Computed values

1. Tc3Si2Te6 (No. 163): r2SCAN cell volume per atom 23.8 Å³/atom
2. GaCuSiTe4 (No. 82), constrained to the CuInSiTe4 lattice: WC (remark: doubtful) m_e* 0.13 m_e
3. Al6Se5S (No. 156), under an applied pressure of 2 GPa: PBEsol+D3(BJ) m_e* 0.41 m_e
4. Kr (No. 194): HSE06+D3 m_e* 0.53 m_e [experiment: Kr (solid, Fm-3m): electron mass = 0.5 m_e (from Wannier series of methyl iodide impurity, impurity absorption spectra)]
5. Y6CP2S3 (C2/m): MACE-MPA-0 (machine-learned potential) cell volume per atom 21.1 Å³/atom
6. TiBr2I2 (No. 65), applied [001]–[100] shear of +5.4%: HSE06+D3 calculated energy gap 1.28 eV
7. CuPtCo3 (No. 160), under an applied pressure of 7.5 GPa: SevenNet-0 (machine-learned potential) cell volume per atom 11.9 Å³/atom
8. Y3Si (No. 166): PBEsol ΔE_f -0.18 eV per atom
9. Pt8SeS7 (P1), -0.8% uniaxial strain along [010]: GFN1-xTB (tight binding) calculated E_g^dir 0.397 eV
10. InS (No. 194): TASK directionally averaged hole effective mass (harmonic mean) 0.539 m_e
11. Ni4PdMn3 (No. 25): PET-OMat-S (machine-learned potential) (remark: not the ground state) ΔE_f 0.00 eV per atom
12. Zr2Sn2O (No. 123): SevenNet-0 (machine-learned potential) cell volume per atom 19.2 Å³/atom
13. Nb2Si2CGe3 (Cmm2), on the lattice of Pb2Si2CGe3: r2SCAN electronic density of states near the Fermi level (within about 0.2 eV) 0.766 states/eV per atom
14. InSeO3Cl (No. 11): PBEsol m_e* 0.45 m_e
15. Rh5V4Nb (No. 123), -1.2% strain applied along the [100] axis: r2SCAN electronic density of states near the Fermi level (within about 0.2 eV) 1.010 states/eV per atom, strain energy E_s 2.101 meV/atom, tension-positive uniaxial stress -4.271 GPa
16. AgCaCl4 (No. 140): PBEsol ΔE_f -1.41 eV per atom